{"compound": "Bi3SeS3", "space_group": "P2_1/m", "system": "P dopant on a Se site, 1 of 4 replaced", "method": "DFT-PBEsol", "remark": "doubtful", "substitution energy [eV]": 0.51}
{"compound": "nickel tin arsenide Ni2SnAs", "space_group": "Pmmn", "system": "In dopant on a Sn site, 1 of 8 replaced", "method": "DFT-HSE06", "substitution energy [eV]": 0.15}